DFT results

When a neutral tellurium vacancy (V_Te) in Cu2GeSeTe2 (Cmc21, #36) (36-atom cell, from the pure elements) is calculated with PBEsol (remark: doubtful: it relaxed to a cell whose proportions differ from the given one's by over 8%), the ΔEf is 1.37 eV.

We ran PBEsol on a neutral indium vacancy (V_In) in InPtRh2 (I4/mmm, #139) (32-atom cell) and found that its DOS within ~0.4 eV of EF is 1.132 states/eV per atom.

When a nitrogen-on-oxygen substitution (N_O) in IrLaSbO6 (P312, #149) (1 in 18) is calculated with SevenNet-0 (machine-learned potential), the substitutional energy is 3.43 eV.

We ran r2SCAN on HfTiN (C2/m) and found that its ΔEf is -1.38 eV atom⁻¹.